When NbWS3Se (space group Cm) is calculated with PBE+D3(BJ), the ΔHf is -0.97 eV atom⁻¹. Experiment gives InP (F-43m) a formation enthalpy of -88.7 kJ/mol (298 K). When B1 InP is calculated with LDA (remark: doubtful: it includes the strain energy of another functional's geometry), the ΔHf is -0.03 eV atom⁻¹. We ran PET-OMat-S (machine-learned potential) on ordered In0.5Al0.5P0.5Sb0.5 (space group #25) and found that its ΔHf is -0.23 eV atom⁻¹. When ordered K0.5Na0.5Bi4O6I (space group #71) is calculated with r2SCAN, the ΔHf is -1.17 eV atom⁻¹.